Computed values

Na2GeB3 (R-3m)
functional: hybrid DFT (HSE06)
theoretical minimum vertical gap between the valence and conduction bands: 1.94 eV